Calculated properties

crystal; system; functional; remark; result
amorphous SiO2/largely crystalline HfO2 with an oxide layer of 75% Nb and 25% Mg; -; r2SCAN with HSE06's opening; a learned potential made the glass; computed electronic band gap of the slab model 4.094 eV
Hf2Ga on CdTe(001); -; r2SCAN with HSE06 band edges; this method failed its lab check; "barrier height ΦBn 0.78 eV; barrier height ΦBp 0.47 eV"
ThNi2 (10-11) covered by LaRh (010); -; r2SCAN+rVV10; -; "work of separation per unit area 1.98 J/m2; closest atomic contact across the interface 2.58 Å; Φ(LaRh) − Φ(ThNi2) -0.66 eV"
ErSi on top of Si (110), with interfacial Hf; -; r2SCAN with HSE06 band edges; "this method failed its lab check; 4f levels left out"; "barrier height ΦBn 0.39 eV; barrier height ΦBp 0.73 eV"
WSi2 on top of CdZnTe2 (001); -; r2SCAN meta-GGA; -; interfacial energy 2.15 J/m2
film of TaN (10-11) [P-6m2] on In6S7 (001); -; r2SCAN+rVV10 with HSE06 band edges; this method failed a lab check: a barrier's change between two metals on one substrate; "barrier height ΦBn -0.05 eV; barrier height ΦBp 0.75 eV"
MgGeAs2 (001)/ZnTe (100) stack; -; r2SCAN+rVV10 with dielectric-dependent hybrid r2SCAN band edges; not checked against measurements; "VBO (MgGeAs2 relative to ZnTe) -0.35 eV; CBO (MgGeAs2 relative to ZnTe) -0.96 eV"
substitutional Sb at the SiO2/Si(111) interface, Si site, abrupt interface model; 0.65×10¹⁴ per cm²; r2SCAN meta-GGA; "a nearly equal site gives another shift; includes band bending; an idealized interface; this method failed its lab check"; dopant-induced potential step at the SiO2/Si interface (positive when SiO2 bands rise relative to Si) -0.36 eV
CuBr (100) covered by ZnGeAs2 (100), lattice match 2; -; r2SCAN+rVV10; -; minimum atom–atom separation across the interface 2.28 Å
PdSi on top of Si (100), with interfacial Er; -; r2SCAN meta-GGA; -; interfacial energy 0.58 J/m2
Tl (0001) coating on RuB2 (110); -; r2SCAN+rVV10; -; "interface separation energy 1.50 J/m2; adhesion work (no more than twice the surface energy of the metal) 0.94 J/m2; contact angle 0 degrees; interfacial separation 2.37 Å"
Sr3SiO (010)/KHgF3 (100) stack; -; r2SCAN+rVV10 with HSE06 band edges; -; "VBO (Sr3SiO relative to KHgF3) 2.66 eV; CBO (Sr3SiO relative to KHgF3) 1.17 eV"
Fe (110) coating on LaAlO3 (10−10); -; r2SCAN+rVV10; this method failed a lab check: a work of adhesion's change between two substrates; "interface separation energy 1.16 J/m2; adhesion work (no more than twice the surface energy of the metal) 1.16 J/m2; contact angle 126 degrees"
I4/mmm ZrH2(101) on F-43m BAs(111)B; -; r2SCAN+rVV10; this method failed a lab check: work of separation; work of separation per unit area 2.29 J/m2
Lu on top of 6H-SiC (0001); -; r2SCAN with HSE06 band edges; this method failed its lab check; "barrier height ΦBn 0.65 eV; barrier height ΦBp 2.25 eV"
interfacial Ge impurity occupying the Al, Ga or In site in the In0.5Al0.5As-on-In0.5Ga0.5As(001) heterostructure; 0.72×10¹⁴ per cm²; r2SCAN meta-GGA; -; "segregation energy from bulk In0.5Ga0.5As 0.03 eV; segregation energy from bulk In0.5Al0.5As -0.15 eV"
MgAl2C2 (10-11) covered by Y3Ge4 (001); -; r2SCAN+rVV10; this method failed a lab check: work of separation; work of separation per unit area 1.19 J/m2
SrWO4 (101)/rhombohedral MoS2 (0001) stack; -; r2SCAN+rVV10 with HSE06 band edges; -; "VBO (SrWO4 relative to MoS2) -1.19 eV; CBO (SrWO4 relative to MoS2) 3.35 eV"
Si→In substitution at the PtSi(001)/Si(001) junction interface; 0.84×10¹⁴ per cm²; r2SCAN meta-GGA; "the Fermi level reaches a band edge; an idealized interface; this method failed its lab check"; n-SBH shift relative to the undoped interface -0.04 eV
interfacial boron impurity on silicon lattice sites, epitaxial NiSi2(111) on Si(111), type A; 1.95×10¹⁴ per cm²; HSE06 hybrid DFT; "a lone dopant may differ; an idealized interface; the same calculation in r2SCAN failed its lab check"; "site energy w.r.t. the main interface site (substitutional, bulk-like Si) 0.37 eV; energy for Si-site substitution in the third atomic layer of Si with respect to the main interfacial site 0.19 eV; energy change on moving the impurity from the main interface site to a substitutional site in the second atomic layer of Si 0.00 eV; energy with respect to the main interfacial site when replacing Si in the first atomic layer of silicon -0.01 eV; dopant energy on the Si sublattice deep inside NiSi2, relative to the primary interface site 0.59 eV"
PtS (101)/Cs2S3 (010) stack; -; r2SCAN+rVV10 with HSE06 band edges; -; "VBO (PtS relative to Cs2S3) 0.17 eV; CBO (PtS relative to Cs2S3) -0.68 eV"
Ga0.1875Al0.8125As/Ga0.5625In0.4375As heterojunction on a (001) GaAs substrate; -; HSE06 + SOC; -; "CBO (Ga0.5625In0.4375As relative to Ga0.1875Al0.8125As) -0.555 eV; VBO (Ga0.1875Al0.8125As relative to Ga0.5625In0.4375As) -0.628 eV; computed energy gap of Ga0.1875Al0.8125As 1.967 eV; computed energy gap of Ga0.5625In0.4375As 0.784 eV"
P-31m Ta2N(0001) on P63/mmc Zr2N2S(0001); -; r2SCAN+rVV10; -; "closest atomic contact across the interface 2.04 Å; dipole-induced potential shift at the interface 0.75 eV"
ZrO2 with a RuSb metal gate; -; r2SCAN meta-GGA; "a learned potential made the glass; this method failed a lab check: effective work function on HfO₂"; EWF 4.812 eV